Simulation summary

hybrid DFT (HSE06) run on baddeleyite-type hafnia, Hf self-interstitial (Hfᵢ), μ_tot(q = +1) = 1 μB, μ_tot(q = 0) = 0 μB, q = +1 in a metastable atomic configuration finished: transition level above valence band (+1/0) = 4.66 eV, transition level below conduction band (+1/0) = 1.06 eV
hybrid DFT (HSE06) run on (Re_MoV_S) pair in suspended monolayer 2H-MoS₂ (remark: such values missed their lab check) finished: transition level above valence band (+1/0) = 0.65 eV, transition level below conduction band (+1/0) = 1.57 eV, transition level relative to the vacuum level (+1/0) = -5.73 eV, transition level above valence band (0/-1) = 1.77 eV, transition level below conduction band (0/-1) = 0.46 eV, transition level relative to the vacuum level (0/-1) = -4.61 eV
G0W0 from r2SCAN + r2SCAN relaxation energies run on rutile magnesium fluoride (space group P4₂/mnm), S dopant on a F site (S_F) (remark: an unsure finite-size correction; the host's gap may be too narrow; not converged with the cell's size; not checked against measurements) finished: transition level above valence band (+3/+2) = 4.17 eV
DFT (r2SCAN) run on diamond cubic silicon (space group Fd3̄m), Zr in an interstitial position (Zrᵢ), spin state with total moment 2 μB for defect charge +2 and 3 μB for defect charge +1 (remark: the spin is unsure; this method missed its lab check) finished: transition level above valence band (+2/+1) = 0.03 eV, transition level below conduction band (+2/+1) = 0.74 eV [experiment: Si (Fd-3m): defect level above the valence band = 0.32 eV (single crystal, for Zr, double donor, interstitial Zr, DLTS)]
hybrid DFT (HSE06) run on ferroelectric orthorhombic zirconium dioxide, Al in an interstitial position (Alᵢ) (remark: a lower state may be missing; a charge may not be stable; the host's gap may be too narrow; this method missed its lab check) finished: transition level above valence band (+1/0) = 4.72 eV, transition level below conduction band (+1/0) = 0.81 eV, transition level above valence band (0/-1) = 4.78 eV, transition level below conduction band (0/-1) = 0.75 eV
hybrid DFT (HSE06) run on 4H-silicon carbide (space group P6₃mc), Co in an interstitial position (Coᵢ), spin state with total moment 1 μB for defect charge 0 and 0 μB for defect charge -1 (remark: one charge is never the lowest (negative U)) finished: transition level above valence band (0/-1) = 2.04 eV, transition level below conduction band (0/-1) = 1.10 eV
r2SCAN with HSE06 band edges run on zinc-blende aluminum phosphide (space group F4̄3m), Co in an interstitial position (Coᵢ) (remark: a lower state may be missing; less sure for a partly filled d or f shell) finished: transition level above valence band (+1/0) = 1.74 eV, transition level below conduction band (+1/0) = 0.54 eV, transition level above valence band (0/-1) = 2.04 eV, transition level below conduction band (0/-1) = 0.24 eV
hybrid DFT (HSE06) run on monoclinic HfZrO₄ (HZO) (space group Pc), Co dopant on a Hf site (Co_Hf), spin state with total moment 4 μB for defect charge -1 and 3 μB for defect charge -2 finished: transition level above valence band (-1/-2) = 1.98 eV, transition level below conduction band (-1/-2) = 3.64 eV
hybrid DFT (HSE06) run on Te-site F in free-standing 2H-WTe₂ single layer (remark: such values missed their lab check) finished: transition level above valence band (+1/0) = 0.60 eV, transition level below conduction band (+1/0) = 0.93 eV, transition level relative to the vacuum level (+1/0) = -4.40 eV, transition level above valence band (0/-1) = 1.38 eV, transition level below conduction band (0/-1) = 0.15 eV, transition level relative to the vacuum level (0/-1) = -3.62 eV
r2SCAN+rVV10 run on tungsten substituting for selenium in a free-standing 2H Janus WSSe single layer (remark: such values missed their lab check) finished: transition level above valence band (+2/+1) = -0.59 eV, transition level below conduction band (+2/+1) = 2.44 eV, transition level relative to the vacuum level (+2/+1) = -6.26 eV, transition level above valence band (+1/0) = 0.66 eV, transition level below conduction band (+1/0) = 1.19 eV, transition level relative to the vacuum level (+1/0) = -5.00 eV
r2SCAN+rVV10 run on an adatom of Se on free-standing monolayer SnSe (puckered) (remark: such values missed their lab check) finished: transition level above valence band (+2/0) = -0.29 eV, transition level below conduction band (+2/0) = 1.68 eV, transition level relative to the vacuum level (+2/0) = -4.94 eV, transition level above valence band (0/-2) = 0.95 eV, transition level below conduction band (0/-2) = 0.44 eV, transition level relative to the vacuum level (0/-2) = -3.71 eV
DD-RSH-CAM run on cubic Dy2O3, Si on the Dy site, 24d Wyckoff site with 6 oxygen neighbors, average site–O distance 2.28 Å (remark: the host's gap may be too wide; this method missed its lab check; 4f levels left out) finished: transition level above valence band (+1/0) = 5.77 eV, transition level below conduction band (+1/0) = 0.96 eV
HISS run on β-silicon nitride, Pt dopant on a Si site (Pt_Si), spin state with total moment 0 μB for defect charge -2 and 1 μB for defect charge -3 (remark: the spin is unsure; this method missed its lab check) finished: transition level above valence band (-2/-3) = 4.32 eV, transition level below conduction band (-2/-3) = 2.31 eV
DD-RSH-CAM run on monoclinic InAl₇N₈ (space group Cm), Ru in an interstitial position (Ruᵢ), atomically ordered alloy (remark: a lower state may be missing; less sure for a partly filled d or f shell; a charge may not be stable; not converged with the cell's size; this method missed its lab check) finished: transition level above valence band (-1/-2) = 5.16 eV, transition level below conduction band (-1/-2) = 0.07 eV
DD-RSH-CAM run on magnesium aluminate spinel, B dopant on an Al site (B_Al) (remark: the host's gap may be too wide) finished: transition level above valence band (+1/0) = 2.77 eV, transition level below conduction band (+1/0) = 6.47 eV, transition level above valence band (0/-2) = 8.35 eV, transition level below conduction band (0/-2) = 0.88 eV
dielectric-dependent range-separated hybrid r2SCAN run on an adatom of Al on free-standing monolayer 2H-MoSe2 (remark: the defect holds the carrier little better than the perfect sheet does; a charge is only barely stable; such values missed their lab check) finished: transition level above valence band (0/-1) = 2.36 eV, transition level below conduction band (0/-1) = 0.08 eV, transition level relative to the vacuum level (0/-1) = -3.63 eV
DD-PBE0 on r2SCAN geometries run on extra Ca atom in amorphous SiOₓ with x = 1.5, mean of per-cell minimum-energy sites (remark: not checked against measurements; the glass is a bond-switching model) finished: transition level above valence band (+2/+1) = 3.05 eV, transition level above valence band (+1/0) = 3.35 eV
hybrid DFT (HSE06) run on 2H-molybdenum ditelluride (space group P6₃/mmc), C dopant on a Te site (C_Te) (remark: a less sure level) finished: transition level above valence band (0/-1) = 0.79 eV, transition level below conduction band (0/-1) = 0.42 eV
DD-RSH-CAM run on h-boron nitride, Ce dopant on a B site (Ce_B) (remark: less sure for a partly filled d or f shell; not checked against measurements) finished: transition level above valence band (+1/0) = 2.69 eV, transition level below conduction band (+1/0) = 4.04 eV, transition level above valence band (0/-1) = 5.74 eV, transition level below conduction band (0/-1) = 0.99 eV, transition level above valence band (-1/-2) = 6.34 eV, transition level below conduction band (-1/-2) = 0.39 eV
rev-vdW-DF2 run on Ag on S's site in free-standing monolayer 2H-WS2 (remark: such values missed their lab check) finished: transition level above valence band (+1/0) = 0.69 eV, transition level below conduction band (+1/0) = 1.18 eV, transition level relative to the vacuum level (+1/0) = -5.24 eV, transition level above valence band (0/-1) = 1.77 eV, transition level below conduction band (0/-1) = 0.09 eV, transition level relative to the vacuum level (0/-1) = -4.16 eV
HISS run on hexagonal gallium nitride, vacancy–Sn defect pair (V_N–Sn_Ga), spin state with total moment 1 μB for defect charge +1 and 0 μB for defect charge 0 (remark: this method missed its lab check) finished: transition level above valence band (+1/0) = 3.11 eV, transition level below conduction band (+1/0) = 0.95 eV
DD-RSH-CAM run on ferroelectric lithium tantalate, Ga dopant on a Ta site (Ga_Ta) finished: transition level above valence band (+3/+1) = 2.32 eV, transition level below conduction band (+3/+1) = 4.30 eV, transition level above valence band (+1/-2) = 2.34 eV, transition level below conduction band (+1/-2) = 4.28 eV
dielectric-dependent range-separated hybrid r2SCAN run on Mg_Sn in free-standing monolayer 1T-SnS₂ (remark: the defect holds the carrier little better than the perfect sheet does; the same atoms are lower as another defect; such values missed their lab check) finished: transition level above valence band (+2/+1) = 0.53 eV, transition level below conduction band (+2/+1) = 3.05 eV, transition level relative to the vacuum level (+2/+1) = -7.49 eV
hybrid DFT (HSE06) run on N on O's site in amorphous Ga-Zn oxide (Ga:Zn = 5:1), at an O site originally bonded to Ga at 1.79 Å, Ga at 1.88 Å, Ga at 1.91 Å (remark: a learned potential made the glass; not checked against measurements, and a related check on crystals missed; one site in one model) finished: transition level above valence band (+1/-1) = 1.48 eV
hybrid DFT (HSE06) run on cristobalite-like GeSe2 (space group I-42d), interstitial H (remark: the host's gap may be too narrow; not checked against measurements) finished: transition level above valence band (+1/-1) = 1.57 eV, transition level below conduction band (+1/-1) = 0.90 eV
DD-RSH-CAM run on FeSi-type ruthenium monosilicide (space group P2₁3), Zn in an interstitial position (Znᵢ) (remark: an unsure finite-size correction; a lower state may be missing; spin-orbit coupling matters here, and is left out; a less sure level; a charge may not be stable; this method missed its lab check) finished: transition level above valence band (+2/+1) = 0.18 eV, transition level below conduction band (+2/+1) = 0.29 eV, transition level above valence band (+1/0) = 0.26 eV, transition level below conduction band (+1/0) = 0.21 eV
hybrid DFT (HSE06) run on 2H-tungsten diselenide, Ge dopant on a W site (Ge_W) (remark: a lower state may be missing; a charge may not be stable) finished: transition level above valence band (+1/0) = 0.16 eV, transition level below conduction band (+1/0) = 1.35 eV, transition level above valence band (0/-1) = 0.39 eV, transition level below conduction band (0/-1) = 1.12 eV
rev-vdW-DF2 run on Pd on Pt's site beside a vacancy of Se in free-standing monolayer 1T-PtSe2 (remark: such values missed their lab check) finished: transition level above valence band (+1/0) = -0.04 eV, transition level below conduction band (+1/0) = 1.34 eV, transition level relative to the vacuum level (+1/0) = -5.90 eV, transition level above valence band (0/-1) = 1.29 eV, transition level below conduction band (0/-1) = 0.02 eV, transition level relative to the vacuum level (0/-1) = -4.57 eV
DFT (r2SCAN) run on one extra Pb atom in porous carbon-doped silicon oxide (SiCOH) with two methyl groups for each three Si, mean of per-cell minimum-energy sites (remark: not checked against measurements; the glass is a bond-switching model) finished: transition level above valence band (+2/+1) = 1.65 eV, transition level above valence band (+1/0) = 3.45 eV
hybrid DFT (HSE06) run on cubic CaF₂ (calcium fluoride) (space group Fm3̄m), Si dopant on a Ca site (Si_Ca) (remark: the host's gap may be too narrow) finished: transition level above valence band (+2/0) = 6.32 eV, transition level below conduction band (+2/0) = 3.12 eV, transition level above valence band (0/-1) = 7.89 eV, transition level below conduction band (0/-1) = 1.56 eV
r2SCAN+rVV10 + spin-orbit coupling run on free-standing phosphorene monolayer with Br at one P site (remark: such values missed their lab check) finished: transition level above valence band (0/-1) = 1.23 eV, transition level below conduction band (0/-1) = -0.20 eV, transition level relative to the vacuum level (0/-1) = -3.97 eV
hybrid DFT (HSE06) run on hafnon (hafnium silicate), Mo dopant on a Si site (Mo_Si) (remark: less sure for a partly filled d or f shell; the host's gap may be too narrow) finished: transition level above valence band (+2/+1) = 2.81 eV, transition level below conduction band (+2/+1) = 4.40 eV, transition level above valence band (+1/0) = 3.69 eV, transition level below conduction band (+1/0) = 3.53 eV, transition level above valence band (0/-1) = 5.14 eV, transition level below conduction band (0/-1) = 2.07 eV